Calculated properties

r²SCAN gives K2BiUO6 (P4/m) an enthalpy of formation of -2.3 eV per atom.
r²SCAN gives tetragonal MgCoRu₂C (P4/mmm, No. 123) an enthalpy of formation of 0.0 eV per atom.
r²SCAN predicts that monoclinic Ag₂S₂O₇ (C2/m, No. 12) has an enthalpy of formation of -1.0 eV per atom.
r²SCAN gives cubic ScCu₄Au (F-43m, No. 216) an enthalpy of formation of -0.3 eV per atom.
r²SCAN gives CaAl3AmO7 (P21) an enthalpy of formation of -3.3 eV per atom.
r2SCAN+rVV10 gives Y4RhTe3 (P2/c) an enthalpy of formation of -1.4 eV per atom.
r2SCAN+rVV10 gives Sn2TeS (Pmc21) an enthalpy of formation of -0.4 eV per atom.
r²SCAN gives Rb4AgCd3F12 (Im-3m) an enthalpy of formation of -2.5 eV per atom.